Computed values

| Crystal | Symmetry | Method | Volume [Å^3/atom] |
|---|---|---|---|
| LiCr3O4 | Cmmm | r2SCAN+U | 11 |